| Compound | Space group | Case | Functional | Remark | Principal ¹⁷O hyperfine value (smallest in size) [MHz] | Principal ¹⁷O hyperfine value (middle in size) [MHz] | Principal ¹⁷O hyperfine value (largest in size) [MHz] | Core-polarization part of the isotropic ¹⁷O hyperfine coupling [MHz] |
|---|---|---|---|---|---|---|---|---|
| θ-Al$_{2}$O$_{3}$ | C2/m | F-N pair (F$_\text{O}$–N$_\text{O}$), charge -1, spin 1/2, on the O site with 3 Al at a mean 1.83 Å and the O site with 4 Al at a mean 1.93 Å, about C1 symmetry, nucleus: O with 3 Al at 1.78 to 1.88 Å, 3.4 Å from the atom with the most spin | HSE06 | this charge is never the stable one | -89.7 | -90.3 | -107 | 2.65 |
| monoclinic HfO$_{2}$ | - | Ir at an interstitial site, charge +2, spin 1/2, about Ci symmetry, nucleus: O with 1 Ir at 2.01 Å and 3 Hf at 2.13 to 2.23 Å, 2.01 Å from the atom with the most spin, mean of 2 alike | HSE06 | - | 0.51 | 2.04 | -9.33 | 1.46 |